## Lu5Ru4In in P4/mmm, tetragonal
PET-OMat-S (machine-learned potential) results
remark: without LO-TO splitting
top zone-centre optical mode: 162 1/cm

## Eu2CuAu3Pb4 in C222, orthorhombic
PET-OMat-S (machine-learned potential) results
remark: doubtful: it relaxed to a cell whose proportions differ from the given one's by over 8%; without LO-TO splitting
top zone-centre optical mode: 146 1/cm

## Cd2SnPbP3As in P1
MACE-MPA-0 (machine-learned potential) results
remark: without LO-TO splitting
top zone-centre optical mode: 296 1/cm

## Zr4Hf5Ti3V4 in I4mm
PET-OMat-S (machine-learned potential) results
remark: without LO-TO splitting
top zone-centre optical mode: 203 1/cm

## Cd4Ga6O12S in I-43m, cubic
SevenNet-l3i5+D3(BJ) (machine-learned potential) results
remark: without LO-TO splitting
top zone-centre optical mode: 715 1/cm

## HfTa2CrC3 in R3m, rhombohedral
PET-OMat-S (machine-learned potential) results
remark: without LO-TO splitting
top zone-centre optical mode: 706 1/cm

## Ga2AlAs3 in I-4m2
PBEsol results
remark: without LO-TO splitting
top zone-centre optical mode: 373 1/cm

## La3RuSn in Pm-3m
vdW-DF-cx results
remark: without LO-TO splitting
top zone-centre optical mode: 139 1/cm

## C20H14F4O4 in P-1, triclinic
rVV10 results
remark: without LO-TO splitting
top zone-centre optical mode: 3162 1/cm

## KInBiH in P3m1, trigonal
LDA results
remark: without LO-TO splitting
top zone-centre optical mode: 1396 1/cm

## α-NbO2
r2SCAN results
remark: without LO-TO splitting
top zone-centre optical mode: 776 1/cm

## C6Br4S4 in P2_1/c, monoclinic
PET-MAD-S 1.6+D3(BJ) (machine-learned potential) results
remark: without LO-TO splitting
top zone-centre optical mode: 1502 1/cm

## Al2NP in R3m, rhombohedral
rev-vdW-DF2 results
remark: without LO-TO splitting
top zone-centre optical mode: 637 1/cm

## La2Pd6In in P-3m1, trigonal
r2SCAN results
remark: without LO-TO splitting
top zone-centre optical mode: 226 1/cm

## C12H12CrO6 in R3, rhombohedral
PET-OMAD-S+D3(BJ) (machine-learned potential) results
remark: without LO-TO splitting
top zone-centre optical mode: 3096 1/cm

## Ba2C2Cl in C2/c, monoclinic
SevenNet-0 (machine-learned potential) results
remark: without LO-TO splitting
top zone-centre optical mode: 1714 1/cm